Calculated properties

DFT (r2SCAN) predicts that an O atom (bonded to 2 In and 2 Ga; 2.97 Å from the defect) at an O vacancy holding one H (charge -1; as H on metal; the missing O was bonded to 3 Ga; nearest metals Ga at 1.9 Å, Ga at 2.1 Å, Ga at 2.4 Å, Ga at 2.7 Å and Ga at 3.4 Å) in amorphous indium gallium oxide with an atomic In:Ga ratio of 1:2 (remark: such values missed their lab check; a learned potential made the glass; it may ionize in a larger cell; metals trap two of the electrons, and in HSE06 such forms are almost never as stable as charge +1) has an electric quadrupole coupling constant C_Q of the O-17 nucleus of 3.10 MHz and a quadrupolar asymmetry of 0.77.